Calculated properties

Q: What does TASK on r2SCAN geometries give for rutile-phase GeO₂ (space group P42/mnm) with 2.08% of the O atoms replaced by F (1.5×10²¹ cm⁻³) (neutral dopants in a periodic supercell, undoped r2SCAN lattice parameters, without SOC) (remark: not checked against measurements)?
A: The εF − εc is 1.189 eV.

Task: estimate the rev-vdW-DF2 result for the reaction Si2Cl6* → 2 SiCl3* on Ni-terminated δ-Ni2Si(100) (axes b < a < c) precovered with 1.9 CH2CHCH2 per nm² (A = 1.05 nm²) (remark: this method missed its lab check on clean surfaces' barriers; the barrier may be too high, as the path starts above the reactants' lowest state; the layer rearranges into a higher form than its reference, and a lower one may exist).
Answer: activation barrier relative to the adsorbed reactant 1.59 eV and saddle-point energy with respect to the gaseous reactant 0.56 eV

Task: estimate the LAK on r2SCAN geometries result for GaN (P63mc) with Hf on 1.39% of the Ga sites (6.1×10²⁰ cm⁻³) (periodic array of neutral dopants, at the undoped r2SCAN lattice, no spin-orbit coupling) (remark: not checked against measurements).
Answer: EF − EC (rigid-band approximation, undoped host at the same electron concentration) 0.929 eV and DOS(EF) of the pristine host under equivalent rigid-band electron doping 1.3e+21 per eV per cm³

Task: estimate the rev-vdW-DF2//r2SCAN+rVV10 result for the ligand transfer F* + SiCl4 → Cl* + SiFCl3, which hands Cl to a top Al atom (originally bonded to 5 F) on five-coordinate site of α-AlF₃(011̄2) (cell area 1.92 nm²) (remark: r2SCAN+rVV10 missed its lab check on barriers).
Answer: intrinsic barrier from the adsorbed state 0.36 eV, saddle-point energy relative to the separated reactants -0.15 eV and activation energy of the reverse reaction, measured from the adsorbed products 0.16 eV